crystal & space group & system & method & mean Fermi velocity v$_F$ [×10⁵ m/s] \\
\hline
Y$_2$Pt & Pnma, No. 62 & structure optimized with r2SCAN, axes chosen so that c > a > b & DFT-HSE06 & 3.10 \\